Compound; Case; Method; Shortest Mo-Ru distance [Å]; Bader charge of the Mo solute [e]; Expansion normal to the boundary, relative to the clean one [Å]
Mo-doped (11-24)[1-100] symmetric tilt grain boundary in hcp Ru; substituting for Ru, 1.55 solute atoms per nm²; r2SCAN; 2.61; 0.85; 0.01